Calculated properties

According to r2SCAN, an O atom (bonded to 2 In and 1 Zn; 3.11 Å from the defect) at interstitial H (charge -1; as H on metal; nearest metals In at 1.8 Å, In at 2.8 Å, Zn at 3.1 Å, Ga at 3.1 Å and Zn at 3.3 Å) in non-crystalline InGaZnO4 formed by cooling at 270 kelvin per picosecond (remark: such values missed their lab check; a learned potential made the glass; usually not the lowest form at this charge; the sign means little, as η is near 1) has an electric quadrupole coupling constant C_Q of the O-17 nucleus of 5.28 MHz and an EFG asymmetry parameter η of 0.97. According to ωB97M-V//ωB97X-D3(BJ), gaseous RhHCl2 (name: dichlorohydridorhodium) (remark: a ground state's spin is unsure) has a cation relaxation energy (E_rearranged − E_neutral geometry) of -1.33 eV and an E(anion//anion) − E(anion//neutral) of -0.16 eV. According to rev-vdW-DF2, the band of the antisymmetric C-H stretch of CH3 bonded to Si (4 modes per cell) at the reacting site after the step O-H* + SiMe3(NMe2) → O-SiMe2(NMe2)* + CH4 on amorphous SiO2 with a surface OH density of 4.1 nm⁻² (1.5 nm² per periodic cell) (remark: one small patch, and a learned potential made the glass; the product may have lower forms) has a mean bond distance of the stretching bonds of 1.102 angstrom. According to r2SCAN+rVV10//rev-vdW-DF2, bond scission in adsorbed SiCl3OC(CH3)(CHC(CH3)(O)) yielding the adsorbates SiCl2OC(CH3)(CHC(CH3)(O)) and Cl on the Si-terminated (011) facet of IrSi (cell edges b < a < c) (remark: not checked against measurements; a lower, chelated state may have been missed) has a reaction energy with each species adsorbed separately of -1.44 eV. At the r2SCAN+rVV10 level, t-Hf0.5Zr0.5O2 (space group P42/nmc) with 12.5% Mo on the cation sublattice and 6.25% compensating cation vacancies per cation site (zero pressure, one Zr14Hf12Mo4O64 SQS) (remark: the tetragonal cell is distorted, and is tetragonal only on average) shows an effective coordination number of O of 2.8 and an average bond distance of O to its bonded neighbors of 2.066 angstrom. According to r2SCAN, a suspended 0.99 nm diameter [100]-oriented nanowire of tetragonal niobium phosphide (NbP) (I4_1md, #109) (periodic Nb8P8 cell of 16 atoms, current parallel to the wire at 300 K, weighted by atomic-sphere projections) (remark: magnetic here, unlike the bulk, perhaps spuriously) has a proportion of the total ballistic conductance G_bal on atoms with reduced coordination of 80.0 %. According to HSE06 on r2SCAN geometries, an In atom (bonded to 6 O; 3.63 Å from the defect) at interstitial H (charge -1; as H on metal; nearest metals Ga at 1.7 Å, In at 1.9 Å, Zn at 2.2 Å, Ga at 3.0 Å and In at 3.4 Å) in amorphous oxide with a metal composition of In:Ga:Zn = 3:1:2 (remark: such values missed their lab check, which had only other elements; a learned potential made the glass; the structure isn't a minimum in HSE06; usually not the lowest form at this charge) has a ¹¹⁵In nuclear quadrupole coupling constant (C_Q) of 170 MHz. According to HISS, the C_i defect in monoclinic gallia (total magnetization (μB): 0 for q = +2, 1 for q = +1) (remark: one charge is never the lowest (negative U); such values missed their lab check) has an E_opt (vertical), electron photoionization to the conduction band from charge +1 of 2.56 eV. At the transition-state theory on r2SCAN-D4//ωB97M-V level, the gas-phase reaction HfCpEt3 → HfCpHEt2 + C2H4 (remark: not checked against measurements; the saddle lies below the separated products) shows a base-10 logarithm of the high-pressure limiting rate constant (in s⁻¹) at 200 °C of -0.6, a base-10 logarithm of the high-pressure limiting rate constant (in s⁻¹) at 300 °C of 1.6 and a base-10 logarithm of the high-pressure limiting rate constant (in s⁻¹) at 400 °C of 3.2. At the LC-ωPBE-D3(BJ)/SMD//B3LYP-D4 level, the aqueous reaction with reactants Br2 and Ga(OH)2(AsH2)(H2O) and products AsH2Br and GaBr(OH)2(H2O) (in pure water, 1 M undissociated molecules, continuum solvation only) (remark: checked against only a few measurements) shows a ΔG of reaction (25 °C) of -220.4 kJ mol⁻¹. According to r2SCAN+SOC, tetragonal CaP2Pd2 (I4/mmm, #139) (remark: not checked against measurements) has a total Fermi surface area, summed over both spins of 23.0 Å⁻², a v_F (Fermi-surface average) of 6.92 ×10⁵ m/s and a N(E_F) of 0.350 states/(eV atom). At the transition-state theory on PBE0-D3(BJ)//ωB97M-V level, the gas-phase reaction Pb(OEt)4 → Pb(OH)(OEt)3 + C2H4 (remark: not checked against measurements) shows a base-10 logarithm of the high-pressure limiting rate constant (in s⁻¹) at 200 °C of -11.3, a base-10 logarithm of the high-pressure limiting rate constant (in s⁻¹) at 300 °C of -6.9 and a base-10 logarithm of the high-pressure limiting rate constant (in s⁻¹) at 400 °C of -3.7. At the HSE06 on r2SCAN geometries level, an In atom (neighbours O at 2.09, 2.15, 2.55 and 2.64 Å; nearest metal In at 3.14 Å; 2.6 Å from the defect) with the most spin in its sphere at an O vacancy holding one H (charge 0; as H on metal; the missing O was bonded to 1 In and 2 Zn; nearest metals Zn at 1.8 Å, Zn at 1.8 Å, In at 2.6 Å, Ga at 3.3 Å and Ga at 3.7 Å) in amorphous oxide with a metal composition of In:Ga:Zn = 1:2:1 (remark: not checked against measurements; a learned potential made the glass; this method's Ga and In couplings were 30 to 70% too small in two measured radicals; the isotropic part lacks core polarization; this form is never the stable one in HSE06) shows a ¹¹⁵In isotropic hyperfine coupling constant of 8398 MHz, a ¹¹⁵In A-tensor principal value (smallest by absolute value) of 8321 MHz, a ¹¹⁵In A-tensor principal value (middle by absolute value) of 8333 MHz and a principal hyperfine parameter A_ii of ¹¹⁵In (largest in magnitude) of 8541 MHz. At the r2SCAN+rVV10 level, a free-standing (110) film of 4 cation layers cut from rutile (P42/mnm) TiO2 (at +2% biaxial strain, bare) (remark: not checked against measurements) shows an effective coordination number (ECN) in cation layer 1 from the surface, top and bottom averaged of 4.9 and an effective coordination number (ECN) in cation layer 2 from the surface, top and bottom averaged of 5.3. According to r2SCAN, the asymmetric 52.2° grain boundary (3 -4 0)/(2 -11 10) (Σ75) in fcc Au (remark: may depend on the cell's size) has an interface excess volume per area of 0.33 angstrom and a minimum Au-Au distance of 2.69 angstrom. According to ωB97M-V/SMD//B3LYP-D4 with no outer waters, the aqueous conversion of [Ti(C2H4NO2)(OH)3(H2O)] (distorted octahedral, singlet, ligand bound by 1 amine N and 1 carboxyl O) to [Ti(C2H4NO2)(OH)3] (trigonal bipyramidal, singlet, ligand bound by 1 amine N and 1 carboxyl O) (balanced by liquid water; ligand, in any protonation state: glycinate) (remark: not checked against measurements) has a standard-state Gibbs free energy change (25 °C) of 10.5 kJ mol⁻¹.